rev-vdW-DF2 predicts that O2 adsorbed on a (10-15) ruthenium surface already carrying 1.8 ethylcyclopentadienyl ligands per square nanometer (simulation cell of 1.69 nm² in the surface plane) (remark: this method missed its lab check on clean surfaces; an adsorbed state may be short-lived; it may split as it lands; the clean surface's cell may differ in width) has an E_ads − E_ads(clean surface), positive if weaker of 0.59 eV.
r2SCAN+rVV10//rev-vdW-DF2 predicts that SiH2I2 adsorbed on Si-terminated MnP-structured RhSi(011) (b < a < c) precovered with 8.2 I nm⁻² (simulation cell of 1.58 nm² in the surface plane) (remark: the same calculation in rev-vdW-DF2 missed its lab check on clean surfaces; an adsorbed state may be short-lived; it may split as it lands; it binds differently on the clean surface) has an E_ads − E_ads(clean surface), positive if weaker of 0.25 eV.
rev-vdW-DF2 predicts that HCHO adsorbed on Rh(111) precovered with 1.9 acac per nm² (1.57 nm² cell, acac: acetylacetonate) (remark: this method missed its lab check on clean surfaces; the clean surface's cell may differ in width) has an E_ads − E_ads(clean surface), positive if weaker of 0.01 eV.
rev-vdW-DF2 predicts that SiH3N(CH3)2/PF3-covered tetragonal MoSi2(112) (Si-terminated, 4.0 PF3/nm²) (simulation cell of 1.24 nm² in the surface plane) (remark: this method missed its lab check on clean surfaces; the surface itself rearranges; the layer rearranges into a lower form than its reference; an adsorbed state may be short-lived; the layer has a lower arrangement that the search missed; the search may have missed a lower arrangement of the layer; it binds differently on the clean surface) has an E_ads − E_ads(clean surface), positive if weaker of 0.80 eV.
RPBE//rev-vdW-DF2 predicts that Ni(dmap)2 adsorbed on Ni/Si-terminated NiSi(111) precovered with 2.6 H per nm² (1.54 nm² cell, dmap: 1-dimethylamino-2-propoxide) (remark: the same calculation in rev-vdW-DF2 missed its lab check on clean surfaces; an adsorbed state may be short-lived) has an E_ads − E_ads(clean surface), positive if weaker of 0.85 eV.
rev-vdW-DF2 gives SiH4 on the Si-terminated (110) surface of Mo3Si precovered with 5.9 I/nm² (simulation cell of 1.35 nm² in the surface plane) (remark: this method missed its lab check on clean surfaces; it binds differently on the clean surface) an E_ads − E_ads(clean surface), positive if weaker of 1.24 eV.
RPBE//rev-vdW-DF2 predicts that AlH(CH3)2* on Al/Ni-terminated NiAl(110) bearing 2.4 pre-adsorbed 1-dimethylamino-2-propoxide (dmap) ligands per nm² (1.64 nm² cell, dmap: 1-dimethylamino-2-propoxide) (remark: the same calculation in rev-vdW-DF2 missed its lab check on clean surfaces; the layer rearranges into a higher form than its reference, and a lower one may exist; an adsorbed state may be short-lived; the layer has a lower arrangement that the search missed; the clean surface's cell may differ in width; it binds differently on the clean surface) has an E_ads − E_ads(clean surface), positive if weaker of 0.58 eV.
r2SCAN+rVV10//rev-vdW-DF2 gives SiH2Cl adsorbed on Si-terminated CoSi2(111) precovered with 1.3 iPr-amd per nm² (1.49 nm² cell, iPr-amd: N,N'-diisopropylacetamidinate) (remark: the same calculation in rev-vdW-DF2 missed its lab check on clean surfaces; the clean surface's cell may differ in width) an E_ads − E_ads(clean surface), positive if weaker of -0.13 eV.
r2SCAN+rVV10//rev-vdW-DF2 predicts that Ir(EtCp)(chd) adsorbed on Ir(111) precovered with 3.7 NH per nm² (1.61 nm² cell, chd: 1,3-cyclohexadiene) (remark: the same calculation in rev-vdW-DF2 missed its lab check on clean surfaces; the layer has a lower arrangement that the search missed; the search may have missed a lower arrangement of the layer; it binds differently on the clean surface) has an E_ads − E_ads(clean surface), positive if weaker of 0.55 eV.
rev-vdW-DF2 predicts that HI on Mo(110) in the presence of preadsorbed acac (2.3 ligands/nm²) (1.75 nm² cell, acac: acetylacetonate) (remark: this method missed its lab check on clean surfaces; an adsorbed state may be short-lived; the layer has a lower arrangement that the search missed; the clean surface's cell may differ in width) has an E_ads − E_ads(clean surface), positive if weaker of 0.43 eV.
rev-vdW-DF2 gives H2* on Si-precovered Ni-terminated δ-Ni2Si(100) (cell axes ordered b < a < c, 13.4 Si per nm²) (simulation cell of 1.05 nm² in the surface plane) (remark: this method missed its lab check on clean surfaces; it binds differently on the clean surface) an E_ads − E_ads(clean surface), positive if weaker of 0.50 eV.
r2SCAN+rVV10//rev-vdW-DF2 gives SiH3N(CH3)2* on Si-terminated C54-TiSi2(111) with 8.8 preadsorbed CH3* per nm² (simulation cell of 1.36 nm² in the surface plane) (remark: the same calculation in rev-vdW-DF2 missed its lab check on clean surfaces; the surface itself rearranges; an adsorbed state may be short-lived; it may split as it lands; may include a further rebuilding of the surface; it binds differently on the clean surface) an E_ads − E_ads(clean surface), positive if weaker of 0.75 eV.
r2SCAN+rVV10//rev-vdW-DF2 gives NbBr5 adsorbed on the Si-terminated NbSi2(10-12) surface precovered with 13.7 Si atoms/nm² (simulation cell of 1.53 nm² in the surface plane) (remark: the same calculation in rev-vdW-DF2 missed its lab check on clean surfaces; the surface itself rearranges; an adsorbed state may be short-lived; it may split as it lands; the layer has a lower arrangement that the search missed) an E_ads − E_ads(clean surface), positive if weaker of 0.73 eV.
RPBE//rev-vdW-DF2 gives WF6 adsorbed on Si-terminated tetragonal WSi2(112) precovered with 18.5 W per nm² (1.24 nm² cell) (remark: the same calculation in rev-vdW-DF2 missed its lab check on clean surfaces; an adsorbed state may be short-lived; it may split as it lands; the layer is metastable; it binds differently on the clean surface) an E_ads − E_ads(clean surface), positive if weaker of -2.85 eV.
RPBE//rev-vdW-DF2 gives SiCl4 adsorbed on Co/Si-terminated CoSi(100) precovered with 13.7 Si per nm² (1.17 nm² cell) (remark: the same calculation in rev-vdW-DF2 missed its lab check on clean surfaces; it binds differently on the clean surface) an E_ads − E_ads(clean surface), positive if weaker of -0.02 eV.
optB88-vdW//rev-vdW-DF2 gives RuCp2 adsorbed on Al-terminated RuAl(100) precovered with 16.1 H per nm² (simulation cell of 1.61 nm² in the surface plane) (remark: the same calculation in rev-vdW-DF2 missed its lab check on clean surfaces; it binds differently on the clean surface) an E_ads − E_ads(clean surface), positive if weaker of -1.26 eV.